Computed values

Calculations on the reaction HfCp(OMe)3 → C8H13HfO3* + H* (by C-H scission; HfCp(OMe)3 = (cyclopentadienyl)trimethoxohafnium) on clean Ru(0001) surface (1.01 nm² cell) with r2SCAN+rVV10 (remark: not checked against measurements) yield a reaction energy (from the separated reactants to the adsorbed products) of -3.15 eV.